Simulation summary

C6PbSi5 in P31m, trigonal was studied in PET-OMAD-S+D3(BJ) (machine-learned potential), where its VRH shear modulus G equals 151.1 GPa, its Hill-averaged Young's modulus equals 362.7 GPa, its elastic stiffness constant C11 equals 421.0 GPa, its elastic stiffness constant C12 equals 116.0 GPa, its elastic stiffness constant C13 equals 60.73 GPa and its elastic stiffness constant C33 equals 498.0 GPa. Within DFT-PBEsol, the scandium cadmium indium oxide ScCdInO4 in R3m, rhombohedral ((11-20) in-plane biaxial strain of -3%) is found to have a calculated minimum direct energy gap of 1.359 eV. AsO4Ta in Cmmm, orthorhombic was studied in DFT-PBEsol, where its atomic volume equals 12 Å^3/atom. the hafnium tin sulfide HfSnS4 in P-4m2, tetragonal was studied in vdW-DF, where its formation energy from the elements equals -1.0 eV atom⁻¹. Within DFT-PBEsol, MnNiAs in Pmm2 is found to have a magnetization M of 0.7 Bohr magnetons per atom. Within LAK, AlBSb2 in R3m (remark: doubtful) is found to have a DOS within ~0.2 eV of E_F of 0.012 states/eV per atom. Within GW (G₀W₀@PBE), ordered MgGe0.5Si0.5N2 in I-4, tetragonal (at 10 GPa) is found to have a calculated energy band gap of 4.9 eV. RuTiSn in P63/mmc was studied in DFT-PBEsol, where its DOS within ~0.2 eV of E_F equals 0.678 states/eV per atom.